| Crystal | Space group | Functional | Cell volume per atom [Å³/atom] |
|---|---|---|---|
| ZnPt₂Zr | P4/mmm | HSE12s | 16.3 |